| Crystal | Space group | Method | Electronic permittivity by r2SCAN |
|---|---|---|---|
| WTeS | R3m | r2SCAN | 13.24 |